DFT (PBEsol) predicts that ZnSnSb2 (space group I-42d) (remark: without LO-TO splitting) has a highest-frequency Γ mode without LO–TO splitting of 202 1/cm.

DFT (PBEsol) predicts that Au2CoCuPd2 (space group Pm) (+2% biaxial strain in the (001) plane, other dimensions held) has a density of states within about 0.2 eV of the Fermi energy of 1.023 states/eV per atom, a DOS spin polarization near E_F of -65.42 % and a maximum spin magnetic moment on a single atom of 2.037 μB.

DFT (PBEsol) predicts that CrMoN2 (space group Pmm2) (-0.5% biaxial strain in the (001) plane) has a density of states within about 0.2 eV of the Fermi energy of 0.601 states/eV per atom, a Fermi-surface average of v_F of 3.635 10⁵ m/s, an E_strain of 1.297 meV/atom and an avg. in-plane stress (+ = tension) of -4.255 GPa.

SevenNet-0 (machine-learned potential) gives Ga5Mo2 (space group P4/mbm) (+3.6% shear strain between [100] and [001]) an E_strain of -9.792 meV/atom and a τ_shear of -0.096 GPa.

WC gives CdHgS5Zn3 (space group R3m) (+1.6% biaxial strain in the (0001) plane) a m_h* (harmonic average over directions) of 0.343 mₑ, an E_strain of 3.752 meV/atom and an avg. in-plane stress (+ = tension) of 1.703 GPa.

PBE+D3 gives Pb3Si (space group P3m1) a compression modulus of 28 GPa.

HSE06 hybrid DFT predicts that Y2OTe2 (space group P-6m2) (-1% uniaxial strain along [0001]) has a calculated smallest valence-to-conduction band gap at the same k-point of 1.787 eV.

DFT (PBE) predicts that CMo2N2Ti (space group P-3m1) (on the lattice of TiNb2CN2) has a density of states within about 0.2 eV of the Fermi energy of 0.546 states/eV per atom.